First-principles data

interstitial In near the interface of amorphous SiO2 on amorphous InGaZnO4 (model 2) (0.6 Å into the amorphous SiO2 from interface 1, bonded to 6 O at charge +3, bonded to 6 O at charge +1) was studied in TASK (remark: one site in one model; shallow levels aren't counted; includes a wider rearrangement of the stack), where its preferred charge state for a Fermi level at the valence band top of amorphous InGaZnO₄ equals 3 e and its q at EF = E_CBM of amorphous InGaZnO₄ equals 1 e. Within r2SCAN on HSE06 geometries, a C–Ti defect pair (C_{O}–Ti_{Hf}) in hafnium zirconium oxide HfZrO₄ in Pc (polar orthorhombic phase, Hf and Zr in alternate (001) planes, charge +1, spin 1/2, on the O site with 2 Hf and 1 Zr at a mean 2.11 Å, about C1 symmetry, nucleus: O with 1 Ti at 1.96 Å, 2 Zr at 2.14 to 2.28 Å and 1 Hf at 2.26 Å, 2.65 Å from the atom with the most spin) (remark: this charge is never the stable one; in a test radical the isotropic part was over 25% off the all-electron value) is found to have an a_iso(¹⁷O) of -12.3 MHz and a ¹⁷O anisotropic hfi parameter (A∥ − a)/2 of -4.10 MHz. gaseous Ni(NH3) (name: amminenickel) was studied in binary-encounter-Bethe (BEB) theory on G0W0 levels//ωB97X-D3(BJ) (remark: not checked against measurements; a ground state's spin is unsure; spin-contaminated), where its total ionisation cross section σ_ion for 8 eV electrons equals 1.09 Å², its total ionisation cross section σ_ion for 10 eV electrons equals 2.17 Å², its total ionisation cross section σ_ion for 12 eV electrons equals 3.06 Å², its total ionisation cross section σ_ion for 15 eV electrons equals 4.17 Å², its total ionisation cross section σ_ion for 20 eV electrons equals 5.67 Å² and its total ionisation cross section σ_ion for 30 eV electrons equals 7.70 Å². Al on Ti's site next to interstitial H in rutile TiO2 in P42/mnm (charge -1, spin 1/2, about C1 symmetry, nucleus: Ti with 6 O at 1.87 to 2.05 Å, 2.89 Å from the atom with the most spin) was studied in PBEsol on HSE06 geometries (remark: not checked against measurements), where its ⁴⁷Ti quadrupolar coupling constant equals 16.9 MHz. Within r2SCAN+rVV10 with HSE06 band edges, a Mn-on-Mo substitution in 2H-MoSe₂ (remark: such peaks were too low in GaN; this method missed its lab check on levels) is found to have a luminescence peak if a centre of charge -1 captures a hole radiatively of 0.81 eV. Within rev-vdW-DF2, a bilayer of GaSe-type GaInTe2 (Te-Ga-In-Te from the bottom) in AbbA BaaB stacking (site order: bottom to top, uppercase = anion) (remark: not checked against measurements) is found to have an absolute VBM position (referenced to the vacuum above) of -5.277 eV and an energy of the conduction band bottom with the top-side vacuum level set to zero of -4.499 eV. the surface reaction MoBr₄(ad) → MoBr₃(ad) + Br(ad) on the Si termination of tetragonal MoSi₂(112) in the presence of preadsorbed Si (16.9 atoms per nm²) (1.24 nm² of surface per periodic cell) was studied in harmonic transition-state theory on RPBE//rev-vdW-DF2 (remark: the layer has a lower arrangement that the search missed; the saddle has no imaginary mode on a rigid slab; the surface itself rearranges; counts from the reactant's rearranged layer; may be too fast, as any rise to the separated fragments isn't counted), where its log10 of the reactive sticking probability at 300 °C equals 0.0. Within DFT-r2SCAN, an O atom (bonded to 3 In and 1 Zn; 3.20 Å from the defect) at an O vacancy with one H 4.4 Å away (charge -1; as H on metal; the missing O was bonded to 2 In and 2 Zn; the metals nearest to the vacant site are In at 1.8 Å, In at 2.0 Å, Zn at 2.2 Å, Zn at 3.2 Å and In at 3.5 Å) in non-crystalline In-Zn oxide of metal composition In:Zn = 2:1 (remark: such values missed their lab check; a learned potential made the glass; the structure isn't a minimum in HSE06; it may ionize in a larger cell; metals trap two of the electrons, and in HSE06 such forms are almost never as stable as charge +1) is found to have a C_Q(¹⁷O) of 2.93 MHz and a quadrupole asymmetry parameter η of 0.64. Within rev-vdW-DF2, the elementary step *AlI + *H → *Al + *HI on the Al-terminated (100) surface of NiAl (remark: this method puts whole depositions too far uphill) is found to have a reaction energy for separately adsorbed reactants and products of 1.95 eV. Within DFT-r2SCAN, a Cl–Sc defect pair (Cl_{O}–Sc_{Zr}) in baddeleyite (ZrO₂) (lowest-energy configuration for each charge state) (remark: its two charges lie on unlike sites or axes; not checked against measurements) is found to have a charge-state transition level (2+/0) referenced to the VBM of 0.15 eV, a pressure coefficient of the (+2/0) transition level relative to the valence band maximum of -7 meV/GPa and a d[EC − ε(+2/0)]/dP of 8 meV/GPa. Within r2SCAN+rVV10//rev-vdW-DF2, the reaction Ru(C6H6)(chd)* + O* → Ru(cyclo[CH2CHCHCHCHCH])(C6H6)* + OH* on Ru(10-11) (chd: 1,3-cyclohexadiene) (remark: this method puts whole depositions too far uphill; an adsorbate's ring lies on the surface, and has nearly left its metal) is found to have a reaction energy for separately adsorbed reactants and products of -3.31 eV. Within r2SCAN+rVV10//rev-vdW-DF2, solid Ti(C8H14NO2)2(OtBu)2 (C8H14NO2 has SMILES CC1(C)COC(C(C)(C)[O-])=N1) (hypothetical P21/c molecular crystal with the packing of its Zr counterpart, primitive cell with Z = 4, disorder represented by an ordered model) (remark: the same calculation in rev-vdW-DF2 missed its lab check on differences between like compounds) is found to have a ΔE_sub (static, no vibrations) of 140.7 kJ/mol and an enthalpy of sublimation at 298 K, estimated as the static sublimation energy minus 2RT of 135.7 kJ/mol. Within DFT-PBEsol, gallium and phosphorus co-doped tetragonal-phase Hf₀.₅Zr₀.₅O₂ (P42/nmc), at 3.12% and 3.12% of cation sites, respectively (σ = 0, single SQS configuration, Hf₁₅Zr₁₅GaPO₆₄) (remark: the same calculation in r2SCAN+rVV10 missed its lab check) is found to have a ΔE vs. Pca2_1 of -26.3 meV per formula unit. Within DFT-HSE06, a P-on-O substitution in body-centered tetragonal NbO₂ in I4₁/a (16f position, CN = 3 (Nb), average neighbour distance 2.04 Å) (remark: a charge may not be stable; not checked against measurements) is found to have a charge-state transition level (1+/0) referenced to the VBM of 0.99 eV, a charge-state transition level (1+/0) under the CBM of 0.51 eV, a charge-state transition level (0/1−) referenced to the VBM of 1.15 eV and a charge-state transition level (0/1−) under the CBM of 0.35 eV. Within DFT-r2SCAN, an O atom (bonded to 2 Ga and 1 Zn at 1.86 to 1.87 Å) in non-crystalline Ga-Zn oxide of metal composition Ga:Zn = 5:1 (quenched structure 7, no defects) (remark: such values missed their lab check; a learned potential made the glass) is found to have a C_Q(¹⁷O) of 6.00 MHz and a quadrupole asymmetry parameter η of 0.13. Within transition-state theory on rev-vdW-DF2, a single Pb adatom on clean RuAl(110) (remark: the same calculation in r2SCAN+rVV10 missed its lab check on barriers) is found to have a jump rate per path in the next-easiest direction after the easiest at 25 °C of 5000 s⁻¹, a jump rate per path in the next-easiest direction after the easiest at 100 °C of 290000 s⁻¹, a jump rate per path in the next-easiest direction after the easiest at 250 °C of 3e+07 s⁻¹ and a jump rate per path in the next-easiest direction after the easiest at 400 °C of 4e+08 s⁻¹. Within r2SCAN+rVV10, the Co_4 cluster on α-cristobalite SiO₂(101) (4.9 Si-H/nm²) (remark: this method missed its lab check; reactions weren't searched for, so a lower one may exist) is found to have an energy of the configuration with broken surface bonds relative to the lowest-energy intact one of -0.80 eV. Within DFT-PBEsol, Si diffusion along the Σ17 (530)[001] symmetric tilt grain boundary in bcc W (remark: the same calculation in r2SCAN missed its lab check) is found to have a diffusion activation energy along [001], including any defect formation of 2.05 eV and a diffusion activation energy along [35̄0], including any defect formation of 3.15 eV. adsorbed MoCl₄ on Mo(110) with preadsorbed Al at 14.3 atoms/nm² (1.12 nm² of surface per periodic cell) was studied in rev-vdW-DF2 (remark: this method missed its lab check on clean surfaces; it may split as it lands), where its adsorption energy ΔE_ads (exothermic negative) equals -3.60 eV. Within DFT-HSE06, a Cd–Mg defect pair (Cd_{Ga}–Mg_{Ga}) in wurtzite GaN (charge state 0, S = 1, approximately Cs symmetry) is found to have a net spin magnetization summed over all Cd sites of 0.08 electrons, a net spin magnetization summed over all Ga sites of -0.06 electrons, a net spin magnetization summed over all Mg sites of 0.00 electrons and a net spin magnetization summed over all N sites of 1.97 electrons. Within LDA on r2SCAN+rVV10 geometries, a freestanding (011)-oriented HfO₂ thin film 8 cation layers thick, cut from the ferroelectric orthorhombic Pca2_1 phase (polarization along c, 2 OH⁻ adsorbed on the positive surface and 2 H⁺ on the negative surface per 37 Å² cell) (remark: not checked against measurements; includes the effect of the field from its faces' net charge; the bare film is only metastable; it may have no barrier to the lower form; only metastable) is found to have a H₂O adsorption energy per pair of charges placed on the faces, relative to the clean slab (negative if exothermic) of -2.128 eV. Within DFT-PBEsol, polar orthorhombic (Pca21) Hf₀.₅Zr₀.₅O₂ with Mg on 6.25% of the cation sites and compensating vacancies on 3.12% of the O sites ((111)-oriented film at -2% epitaxial strain, biaxial, one Hf₁₅Zr₁₅Mg₂O₆₂ special quasirandom structure, uniform switching through the t-phase) (remark: not checked against measurements; the tetragonal structure is distorted) is found to have an activation barrier for ferroelectric switching of 22.1 meV per formula unit, an energy of the polarization-reversed state with respect to the starting state, for a fixed dopant arrangement of 13.7 meV per formula unit and a c-axis spontaneous polarization, half the polarization change on switching of 44.9 μC cm⁻². Within HSE06 on r2SCAN geometries, a Zn atom (with a share of the trapped electrons; neighbours O at 1.99, 2.00 and 2.02 Å; nearest metal Ga at 2.44 Å; 1.86 Å from the defect) at an O vacancy with one H 3.4 Å away (charge -1; as H on metal; the missing O was bonded to 3 In and 1 Ga; the metals nearest to the vacant site are Ga at 1.5 Å, Zn at 1.9 Å, Ga at 2.2 Å, Zn at 3.2 Å and Ga at 3.3 Å) in amorphous InGaZnO4 (remark: such values missed their lab check; a learned potential made the glass; metals trap two of the electrons, and in HSE06 such forms are almost never as stable as charge +1) is found to have a C_Q (e²qQ/h) of ⁶⁷Zn of -19.9 MHz and a quadrupole asymmetry parameter η of 0.44. polar orthorhombic (Pca21) HfO2 with Al on 6.25% of the cation sites and V on 6.25% of the cation sites (stress-free, one quasi-random Hf28Al2V2O64 cell, lowest unconstrained path found for polarization reversal in 32 formula units) was studied in HSE06 on r2SCAN+rVV10 geometries, where its computed band gap Eg (at the transition state) equals 3.69 eV.